DFT results

compound & symmetry & functional & mean imaginary part of the interband dielectric function from 800 to 2500 nm \\
\hline
rhombohedral Cr$_{3}$GaTa$_{2}$ & R$\bar{3}$m, rhombohedral & r2SCAN & 48 \\
trigonal CrMnSb$_{2}$ & P$\bar{3}$m1, trigonal & r2SCAN & 22 \\